PBEsol gives the band of the Si-N stretch of NH2 bonded to Si (mixed with the motion of the slab's own bonds; 2 modes per cell) at the reacting site before the step N-H* + Hf(MeCp)2Me(OMe) → N-Hf(MeCp)2(OMe)* + CH4 on β-Si₃N₄(0001) covered with NH₂ (6.0 nm⁻²) and NH (6.0 nm⁻²) (computational cell 1.5 nm² in area) (remark: not checked against measurements; rough, from few k-points) an infrared intensity (per cell, summed over both in-plane directions) of 200 km/mol.
r2SCAN+rVV10 gives aniline adsorbed on fluorinated monoclinic HfO2(001), with 7.6 bridging F per nm² (adsorbed as the whole molecule, 0.95 per square nanometre) (remark: one of several forms of this termination; the surface is metastable, as it has a lower form) a net Bader charge on the adsorbate of 0.12 e and a vacuum level shift on adsorption of -0.77 eV.
PBEsol predicts that Al solute substituting for Mo at the 71° mixed dislocation with Burgers vector 1/2⟨111⟩ in cubic Mo [Im3̄m] (dislocation with b = 1/2⟨111⟩ lying along ⟨111⟩ in the (110) slip plane, defect–image distance 8.1 Å along the line) (remark: the same calculation in r2SCAN missed its lab check in other metals) has a binding energy to the dislocation (positive if they attract) of 0.41 eV.
r2SCAN-D4/SMD//B3LYP-D4 gives the aqueous cleavage of the Si-F bond of Si(OH)2F-F by water (3 further explicit waters, in pure water, associative path) (remark: this method missed its lab check) a Gibbs energy of the reactant complex relative to the separated reactants (25 °C) of -0.7 kJ/mol, a Gibbs energy of the first transition state relative to the separated reactants (Si-O forms, 25 °C) of 22.6 kJ/mol, a Gibbs energy of the first intermediate relative to the separated reactants (adduct, 25 °C) of 11.0 kJ/mol, a Gibbs energy of the second transition state relative to the separated reactants (H transfer, 25 °C) of 15.7 kJ/mol, a Gibbs energy of the second intermediate relative to the separated reactants (adduct, 25 °C) of 16.8 kJ/mol and a Gibbs energy of the third transition state relative to the separated reactants (Si-F breaks and 2 H transfers, 25 °C) of 37.1 kJ/mol.
ωB97M-V/C-PCM//B3LYP-D4 gives the aqueous oxidation of the Ge-Ge bond of Ge(SiH3)2(OH)-GeH3 (a cluster model of SiGe) by peracetic acid (one-step oxidation, [etchant] = 1 M, 3 extra explicit H2O) (remark: this method missed its lab check) a Gibbs energy of the reactant complex relative to the separated reactants (25 °C) of 26.9 kJ/mol and a Gibbs energy of the product complex relative to the separated reactants (25 °C) of -346.0 kJ/mol.
scalar-relativistic PBE0 gives an isolated pair of neutral Xe and Re atoms (lowest electronic state found, head-on collision, by centre-of-mass energy) (remark: not checked against measurements; lacks spin-orbit coupling, which matters here) a distance of closest approach (at 1 eV) of 2.605 Å, a distance of closest approach (at 3 eV) of 2.233 Å, a distance of closest approach (at 10 eV) of 1.885 Å, a distance of closest approach (at 30 eV) of 1.593 Å and a distance of closest approach (at 100 eV) of 1.288 Å.
r2SCAN predicts that an O atom (bonded to 3 In and 1 Ga; 3.47 Å from the defect) at an O vacancy (charge +2; the missing O was bonded to 3 In and 1 Ga; nearest metals Ga at 2.1 Å, In at 2.5 Å, In at 2.5 Å, In at 2.6 Å and Zn at 2.8 Å) in amorphous In-Ga-Zn oxide (In:Ga:Zn = 4:1:1) (remark: such values missed their lab check; a learned potential made the glass; the sign means little, as η is near 1) has a quadrupole coupling C_Q of ¹⁷O of -1.82 MHz and a field-gradient asymmetry η of 0.93.
r2SCAN+rVV10 predicts that RuO4 adsorbed on a-Al₂O₃ (F coverage: 7.2 nm⁻²) (1.11 nm² of surface per supercell) (remark: one patch of a glass that a learned potential made; the slab has a lower form) has a shortest distance from the molecule's O to the surface's Al of 1.98 Å and a net Bader charge of the adsorbed molecule of -0.02 e.
PBEsol (partly with r2SCAN force constants) + T-matrix and Boltzmann transport gives Pt at the C position in 3C-SiC (charge +2, defect conc. 1E20 cm-3, w/o free-carrier scattering) (remark: the same calculation in r2SCAN missed its lab check on dopants that give free carriers; the defect's scattering is probably a little low; from a small supercell, whose images affect the defect strongly) a mean phonon-defect scattering rate (2 THz) of 33 ns⁻¹, a mean phonon-defect scattering rate (3 THz) of 91 ns⁻¹, a mean phonon-defect scattering rate (4 THz) of 27 ns⁻¹, a mean phonon-defect scattering rate (6 THz) of 38 ns⁻¹, a mean phonon-defect scattering rate (8 THz) of 110 ns⁻¹ and a mean phonon-defect scattering rate (12 THz) of 120 ns⁻¹.
rev-vdW-DF2 predicts that Sb in place of one Rh atom 0.7 Å below the stepped Rh(211) surface has a height of Sb above the clean surface's top atoms of -0.40 Å, a displacement of Sb from the lattice site of 0.33 Å, a distance from Sb to the nearest Rh of 2.69 Å, a Bader charge of Sb of 0.54 e and a largest displacement of a host atom of 0.06 Å.
harmonic transition-state theory on rev-vdW-DF2 gives the reaction Ta(HBr)NBr2* → TaNBr2* + HBr* on N-terminated ε-TaN(10-11) (remark: this method missed its lab check on barriers; no saddle, as the path falls straight to the products) a log10 of the forward rate constant in s⁻¹ (200 °C) of 12.3, a log10 of the forward rate constant in s⁻¹ (300 °C) of 12.3, a log10 of the forward rate constant in s⁻¹ (400 °C) of 12.3 and a log10 of the backward rate constant in s⁻¹ (300 °C, per site at unit coverages) of 6.1.
HSE06 on r2SCAN geometries gives an H atom (neighbours Ga at 1.64 Å (which has 4 O), Zn at 1.78 Å (3 O); nearest O at 2.79 and 2.82 Å) at an O vacancy holding two H (charge +1; as one H on metal and a hydroxyl; the missing O was bonded to 1 In, 1 Ga and 1 Zn; nearest metals Ga at 1.7 Å, Zn at 2.0 Å, Zn at 2.9 Å, In at 3.0 Å and In at 3.6 Å) in amorphous InGaZnO4 of low density (5.24 g/cm³) (remark: not checked against measurements; a learned potential made the glass) an isotropic ¹H hyperfine coupling of 6.8 MHz, a principal ¹H hyperfine value (smallest in size) of 5.9 MHz, a principal ¹H hyperfine value (middle in size) of 6.3 MHz and a principal ¹H hyperfine value (largest in size) of 8.3 MHz.